{"compound": "Sr2InSbO6", "space_group": "P21/c", "system": "Cl substituting for O (site 3 of 3), 1 in 24", "method": "HSE06", "remark": "doubtful: it includes the strain energy of another functional's geometry", "energy of substitution [eV]": 3.9}
{"compound": "Al3P2As", "space_group": "P-4m2", "system": "Pb substituting for Al (site 4 of 4), 1 in 24", "method": "r2SCAN", "energy of substitution [eV]": 2.4}
{"compound": "ScZr5Ru4", "space_group": "P4/mmm", "system": "substitutional Hf on the Zr site (site 3 of 3), site fraction 1/20", "method": "OFR2", "remark": "doubtful: it includes the strain energy of another functional's geometry", "energy of substitution [eV]": -0.3}
{"compound": "ScHf5N6", "space_group": "C2/m", "system": "substitutional S on the N site (site 1 of 2), site fraction 1/18", "method": "r2SCAN", "remark": "doubtful", "energy of substitution [eV]": 2.9}
{"compound": "W3ReS7Se", "space_group": "P3m1", "system": "substitutional Te on the S site (site 7 of 7), site fraction 1/21", "method": "PET-MAD-S 1.6 (machine-learned potential)", "remark": "doubtful: it includes the strain energy of another functional's geometry", "energy of substitution [eV]": 1.5}
{"compound": "NbMo3Se8", "space_group": "P-6m2", "system": "substitutional As on the Se site (site 2 of 4), site fraction 1/24", "method": "r²SCAN+D3(BJ)", "energy of substitution [eV]": 1.6}
{"compound": "LiNbO2", "space_group": "P6_3/mmc", "system": "substitutional Mg on the Li site, site fraction 1/8", "method": "PBEsol", "energy of substitution [eV]": 1.7}
{"compound": "rock salt GaTe", "system": "substitutional S on the Te site, site fraction 1/27", "method": "r²SCAN+SOC", "remark": "doubtful: it includes the strain energy of another functional's geometry", "energy of substitution [eV]": -0.3}
{"compound": "In3Ga3P2As4", "space_group": "P1", "system": "S substituting for As (site 3 of 4), 1 in 8", "method": "r2SCAN", "remark": "doubtful", "energy of substitution [eV]": -0.1}
{"compound": "BaNi4O8", "space_group": "R-3m", "system": "substitutional S on the Ni site (site 1 of 2), site fraction 1/8", "method": "LDA", "remark": "doubtful: it includes the strain energy of another functional's geometry", "energy of substitution [eV]": 0.3}
{"compound": "Sc3InC", "space_group": "R-3m", "system": "substitutional P on the C site, site fraction 1/7", "method": "SevenNet-l3i5 (machine-learned potential)", "energy of substitution [eV]": -0.6}
{"compound": "TiCrAs", "space_group": "P-62m", "system": "substitutional P on the As site (next to 6 Cr and 3 Ti), site fraction 1/9", "method": "r2SCAN", "energy of substitution [eV]": -1.5}